First-principles data

TiPt2S2Se4 (space group C2/m, No. 12) / HSE06+D3(BJ) / lowest optical phonon at the zone centre (negative if imaginary): -113.2 cm⁻¹
BaCuAgGeS3Se (space group P1) / HSE06 / lowest optical phonon at the zone centre (negative if imaginary): 39.02 cm⁻¹